Compound  Symmetry  lab value  Method  Bulk elastic modulus [GPa]
Cu2IrOsO6  R-3  -  SevenNet-0 (machine-learned potential)  212
PtNiGeSi  Pmc2₁, no. 26  -  MACE-MPA-0 (machine-learned potential)  151
diamond cubic Si  Fd-3m  bulk modulus = 98.8 GPa (isothermal)  MACE-MPA-0 (machine-learned potential)  86
ScAlO₃  R3c, no. 161  ScAlO3 (GdFeO3-type perovskite, Pnma): bulk modulus = 218 GPa (isothermal, from high-pressure compression)  DFT-PBE  178
Ta₂Nb₂AsP₃  Pmm2, no. 25  -  PET-MAD-S 1.6 (machine-learned potential)  169
β-CoAl  -  bulk modulus = 162 GPa (CsCl type)  DFT-PBE  180
SiGe5C6  P31m  -  GFN1-xTB (tight binding)  168
LaY₃Zr₄O₁₄  R3̄m, no. 166  -  SevenNet-0+D3(BJ) (machine-learned potential)  164
CoNiSi4  P4/mmm  -  GFN1-xTB (tight binding)  126
LaScTaNbO₈  Cm, no. 8  -  SevenNet-l3i5 (machine-learned potential)  83
SrBiSbO₆  P312, no. 149  -  WC  89
CdGa₂S₄  Ama2, no. 40  -  PET-MAD-S 1.6 (machine-learned potential)  43
Si₄GeC₃  P4̄3m, no. 215  -  SevenNet-l3i5 (machine-learned potential)  106
SnSiO4  Cmmm  -  DFT (LDA)  248
Sn2GeSi3N8  R3m  -  DFT-PBEsol  232
Sc₄InN₅  R3̄m, no. 166  -  BLYP  179
CdZn₃Se₂STe  Cmm2, no. 35  -  Stillinger-Weber (force field)  73
Sc₄Al₃Cu  Im3̄m, no. 229  -  DFT-PBE  79
spinel MgIn₂O₄  Fd3̄m, no. 227  -  SevenNet-0 (machine-learned potential)  127
Cr₈CN₃  C222, no. 21  -  MACE-MPA-0 (machine-learned potential)  217
TiMo₇  Cmmm, no. 65  -  PET-OMAD-S (machine-learned potential)  238
TaW₃  Cmmm, no. 65  -  EAM (force field)  277
Ru₂CoRh₃  P3m1, no. 156  -  PET-OMat-S (machine-learned potential)  240
TiGe2O6  C2  -  SevenNet-l3i5 (machine-learned potential)  22